{"compound": "Sc5AlN6", "space_group": "C2/m, no. 12", "system": "+0.75% strain applied along the [100] axis", "method": "PET-OMAD-S+D3(BJ) (machine-learned potential)", "elastic strain energy [meV atom⁻¹]": 0.720, "uniaxial normal stress (compression negative) [GPa]": 2.990}
{"compound": "CuGaCl4", "space_group": "P2/m", "method": "PBE+D3(BJ)", "compression modulus [GPa]": 24}